DFT results

Formula & Symmetry & System & Functional & Remark & Minimum optical phonon frequency ω$_{min}$ at the Γ point (imaginary modes negative) [cm⁻¹] \\
\hline
Be$_{5}$CoO$_{6}$ & Cm, monoclinic & - & MACE-MPA-0 (machine-learned potential) & not the ground state & 118.8 \\
Pd$_{2}$GeSi & Cm, monoclinic & - & PET-OMat-S (machine-learned potential) & - & 64.35 \\
Ni$_{3}$AgCuIn & P3m1, trigonal & - & MACE-MPA-0 (machine-learned potential) & - & 84.00 \\
CdTe (cadmium(II) telluride) & - & +3% biaxial strain in the (111) plane, other dimensions held & bond-order (force field) & - & 171.1 \\
Pb$_{2}$HgTe$_{3}$ & Imm2, orthorhombic & - & PET-OMat-S (machine-learned potential) & - & 14.98 \\
BaSr$_{2}$Ti$_{3}$O$_{9}$ & P-3m1, trigonal & - & DFT-PBEsol & - & -113.7 \\
WNbSi$_{2}$ & Immm, orthorhombic & - & DFT-PBEsol & - & -127.9 \\
ZrRu3C & Pm-3m & at 4 GPa & PET-OMat-S (machine-learned potential) & - & 161.4 \\
Pb$_{3}$Ge$_{7}$ & R3m, rhombohedral & - & PET-OMAD-S (machine-learned potential) & - & 21.45 \\
FeIrNi$_{2}$ & Pmm2, orthorhombic & - & MACE-MPA-0 (machine-learned potential) & - & 109.7 \\
hexagonal close-packed lutecium & - & -1.5% uniaxial strain along [0001] & DFT-PBE & - & 71.66 \\
ZrTiSi$_{2}$ & Cmmm, orthorhombic & - & PET-MAD-S 1.6 (machine-learned potential) & - & 46.69 \\